DFT results

Li4Cd2SnGeS8 (space group Pm) by DFT (PBE) (remark: doubtful: it includes the strain energy of another functional's geometry) → energy of mixing from Li2CdSnS4 and Li2CdGeS4 in the Pmn21 structure 2.022 meV/atom